| Crystal | Space group | Case | Theory | Remark | Result |
|---|---|---|---|---|---|
| reaction Si(SH)4(g) + e⁻ → Si(SH)3(g) + SH⁻(g) | - | - | CCSD(T)//ωB97X-D3(BJ) | not checked against measurements | thermochemical reaction threshold ΔE(0 K) 1.45 eV |
| Si2H6 on θ = 0.5 ML O (threefold hollows, 2×1) on Mo(110) | - | non-dissociative adsorption, θ = 0.89 nm⁻² | r2SCAN+rVV10 | partly dissociated, with a bond stretched by over 18% | length of the shortest adsorbate-to-surface Si-Mo bond 2.56 Å; length of the shortest adsorbate-to-surface H-Mo bond 1.87 Å; maximum change in Si–Si bond length upon adsorption 0.486 Å; largest Si-H bond length change, adsorbed minus free molecule 0.240 Å |
| ZrSi2 | Cmcm, orthorhombic | B at the Si position (B_Si), Si 4c site with nearest-neighbor Si at 2.60 Å | RPBE | not checked against measurements | formation energy relative to the most stable B site in the extreme Zr-rich limit, where a native defect has zero formation energy 1.23 eV; formation energy relative to the most stable B site in the extreme Si-rich limit, where a native defect has zero formation energy 1.23 eV; E_f − E_f,min for B sites at mid-range chemical potentials 1.23 eV |
| free-standing α-Al2O3(10-10) slab (corundum, R-3c) with 12 cation layers | - | indexed with a = 4.8 Å, b = 4.8 Å, c = 13.0 Å, clean slab biaxially strained by -2% | r2SCAN on r2SCAN+rVV10 geometries | not checked against measurements | surface formation energy (mean of both faces, relative to the equally strained crystal) 2.30 J m-2; energy relative to the bulk α (corundum, R-3c) phase without strain 387.3 meV per cation; energy of the equally strained crystal that it was cut from relative to the bulk α (corundum, R-3c) phase without strain 34.2 meV per cation; absolute vacuum-level difference between the two surfaces 0.00 eV |
| 0°-aligned MoSe2/MoSe2 bilayer (bottom layer AbA, top layer BcB) | - | biaxial strain of +4%, stacking sequence read from the bottom up, capital letters denote anions | DFT-LDA | not checked against measurements | E_VBM − E_vac (top side) -5.095 eV; EC − E_vac,top -4.602 eV |
| [1-100]-tilt (11-22) symmetric grain boundary in hexagonal close-packed zirconium | - | - | r2SCAN meta-GGA | not checked against measurements; r2SCAN puts another bulk phase lower; a lower structure may exist; the boundary is a wide layer | separation work with plain, relaxed crystal surfaces as the final state 3.53 J m-2 |
| VN | P-6m2, hexagonal | migration of the Ru interstitial | PBEsol on r2SCAN geometries | not checked against measurements | relative energy of the true interstitial configuration, referenced to the most stable configuration with the atom on a host site 0.81 eV |
| substrate-free film of 8 cation planes cut parallel to (100) from a halite-type MgO crystal (Fm-3m) | - | 2×2 supercell, 1 H2O adsorbed on each surface per 35 Å² cell | r2SCAN+rVV10 | not checked against measurements | cation interlayer distance d_1,2, counted from the surface and averaged over the two sides of the slab 2.081 Å; cation interlayer distance d_2,3, counted from the surface and averaged over the two sides of the slab 2.100 Å; cation interlayer distance d_3,4, counted from the surface and averaged over the two sides of the slab 2.092 Å; cation interlayer distance d_4,5, counted from the surface and averaged over the two sides of the slab 2.096 Å |
| Sc–Tc pair (neutral atoms, isolated) | - | lowest-lying state found, central collision (b = 0), energy in the centre-of-mass frame | scalar-relativistic PBE0 | not checked against measurements | r_min(E = 1000 eV) 0.578 Å; r_min(E = 3000 eV) 0.3972 Å |
| gas-phase dissociative electron attachment e⁻ + Hf(OiPr)2 → Hf(OiPr) + OiPr⁻ | - | - | B2GP-PLYP-D3(BJ)//ωB97X-D3(BJ) | not checked against measurements | thermochemical reaction threshold ΔE(0 K) 3.63 eV |
| AlClF* → AlCl* + F* on the Al-terminated Al3Ta(110) surface | - | - | harmonic transition-state theory on r2SCAN+rVV10//rev-vdW-DF2 | the same calculation in rev-vdW-DF2 missed its lab check on barriers | 200 °C forward rate constant, log10(k/s⁻¹) 4.7; 300 °C forward rate constant, log10(k/s⁻¹) 6.3; 400 °C forward rate constant, log10(k/s⁻¹) 7.4; log10 of the reverse reaction rate per site in s⁻¹ at unit coverages and 300 °C 13.1 |
| amorphous InGaZnO4 | - | O atom (neighbours Ga at 1.83 Å (which has 4 O), Zn at 1.97 Å (4 O), Zn at 2.04 Å (4 O), In at 2.41 Å (5 O); 2.52 Å from the defect) at interstitial H (charge -1; as H on metal; nearest metals In at 1.9 Å, Zn at 2.1 Å, Ga at 2.1 Å, Zn at 2.3 Å and In at 3.1 Å) | HSE06 on r2SCAN geometries | such values missed their lab check; a learned potential made the glass; usually not the lowest form at this charge | ¹⁷O quadrupole coupling C_Q (eQV_zz/h) -3.36 MHz; EFG asymmetry parameter η 0.81 |